Calculated properties

interstitial H near the interface of amorphous Al2O3 on ZnO(11-20), 2.3 Å from interface 1 on the ZnO side, binds 1 O when charged +1 and 2 Zn when charged -1
functional: HISS
remark: one site in one model; shallow levels aren't counted
equilibrium defect charge state across the full band gap of ZnO: 1 e